Computed values

* Sr4Cr3O10 (I4/mmm), +1.6% biaxial strain in the (001) plane: CHGNet 0.3.0 (machine-learned potential) (remark: not the ground state) atomic volume 12.7 Å3/atom